Measurements on TiO2 (anatase, I41/amd) find a smallest direct gap of 3.5 eV. DFT (r2SCAN) gives TiO2 (Cmmm, no. 65) a theoretical minimum direct band gap of 2.08 eV.

hybrid DFT (HSE06) gives Sr3Sb2O2Te4 (C2/m, no. 12) a theoretical minimum direct band gap of 1.78 eV.

hybrid DFT (HSE06) gives Sr2MgTeO6 (I4/m, no. 87) a theoretical minimum direct band gap of 4.58 eV.

r²SCAN+rVV10 gives NaAgSe (Cmcm) a theoretical minimum direct band gap of 2.26 eV.